Calculated properties

LiMg$_2$Ag [No. 225]; phonons alone in PBEsol, at 300 K; electron mean free path λ (300 K): 20.8 nm
BaPtSi [No. 198]; phonons alone in PBEsol, at 300 K; electron mean free path λ (300 K): 13.0 nm
Li$_4$PdH$_4$ [No. 139]; phonons alone in PBEsol, at 300 K; electron mean free path λ (300 K): 29.7 nm
IrSn$_2$ [No. 225]; phonons alone in r2SCAN, at 300 K; electron mean free path λ (300 K): 8.5 nm
B2 LiMg; phonons alone in PBEsol, at 300 K; electron mean free path λ (300 K): 15.3 nm
PdAg$_2$Hg [No. 123]; phonons alone in PBEsol, at 300 K; electron mean free path λ (300 K): 34.3 nm
RhSn [P-62m]; phonons alone in PBEsol, at 300 K; electron mean free path λ (300 K): 25.5 nm
NiPtZn$_2$ [No. 139]; phonons alone in PBEsol, at 300 K; electron mean free path λ (300 K): 28.7 nm
Zr$_6$ZnBi$_2$ [No. 189]; phonons alone in r2SCAN, at 300 K; electron mean free path λ (300 K): 6.8 nm
LaTiSi$_3$ [No. 194]; phonons alone in PBEsol, at 300 K; electron mean free path λ (300 K): 13.4 nm
AlB2-type NbB2 [P6/mmm]; phonons alone in PBEsol, at 300 K; electron mean free path λ (300 K): 7.7 nm
LaAlSi [No. 194]; phonons alone in PBEsol, at 300 K; electron mean free path λ (300 K): 14.5 nm
CaLu$_2$PbPo$_2$ [No. 164]; phonons alone in PBEsol, at 300 K; electron mean free path λ (300 K): 17.6 nm
orthorhombic Co2Rh2CuB2 [Cmmm]; phonons alone in PBEsol, at 300 K; electron mean free path λ (300 K): 4.4 nm
ThRuBe [No. 187]; phonons alone in PBEsol, at 300 K; electron mean free path λ (300 K): 4.2 nm
K$_4$Cl [No. 164]; phonons alone in PBEsol, at 300 K; electron mean free path λ (300 K): 26.3 nm
NbRh$_3$ [No. 221]; phonons alone in PBEsol, at 300 K; electron mean free path λ (300 K): 13.3 nm
ScSiS [P4/nmm]; phonons alone in PBEsol, at 300 K; electron mean free path λ (300 K): 10.0 nm
YbRu$_2$As$_2$ [No. 139]; phonons alone in PBEsol, at 300 K; electron mean free path λ (300 K): 10.0 nm
Mg$_4$PdPt$_3$ [No. 123]; phonons alone in PBEsol, at 300 K; electron mean free path λ (300 K): 43.0 nm
BaCoIrGe2 [I-4m2]; phonons alone in PBEsol, at 300 K; electron mean free path λ (300 K): 12.6 nm
YbHg$_3$ [No. 194]; phonons alone in PBEsol, at 300 K; electron mean free path λ (300 K): 7.4 nm
Hf2TcPd [Fm-3m]; phonons alone in PBEsol, at 300 K; electron mean free path λ (300 K): 7.2 nm
La$_2$Cu$_2$Br [No. 187]; phonons alone in PBEsol, at 300 K; electron mean free path λ (300 K): 2.3 nm